First-principles data

Calculations on LaAuZn2Si [Imm2, no. 44] with PET-MAD-S 1.6 (machine-learned potential) yield a heat of formation of -0.61 eV atom⁻¹.
Calculations on LaInTeSe [Pm] with HSE06 yield a heat of formation of -1.40 eV atom⁻¹.
Calculations on TiNi2Pd [P4/mmm, no. 123] with r²SCAN yield a heat of formation of -0.48 eV atom⁻¹.
With GAM, we obtain for CrRu2ZnN [P4/mmm, no. 123] a heat of formation of 0.14 eV atom⁻¹.
With HSE06, we obtain for alpha-Li3N a heat of formation of -0.40 eV atom⁻¹. Measurements on Li3N (P6/mmm) find a formation enthalpy of -164 kJ/mol, or -0.425 eV/atom.
Calculations on ZnAlAsSe [R3m, no. 160] with RPA@r²SCAN (remark: doubtful: it includes the strain energy of another functional's geometry) yield a heat of formation of -0.78 eV atom⁻¹.
Calculations on HfAg3 [Pm-3m, no. 221] with r²SCAN yield a heat of formation of 0.25 eV atom⁻¹.
With LDA, we obtain for NiGe2P3 [Cm, no. 8] a heat of formation of -0.18 eV atom⁻¹.
Calculations on La2AgAs2O [C2/m, no. 12] with PBEsol yield a heat of formation of -1.71 eV atom⁻¹.
With PET-OMat-S (machine-learned potential), we obtain for Nb3MoCo3Al [P-6m2] a heat of formation of 0.14 eV atom⁻¹.
With HSE06, we obtain for Ca3Al2In4 [C2/m, no. 12] a heat of formation of -0.38 eV atom⁻¹.
Calculations on In4GaAsSb4 [Imm2] with PBEsol yield a heat of formation of -0.09 eV atom⁻¹.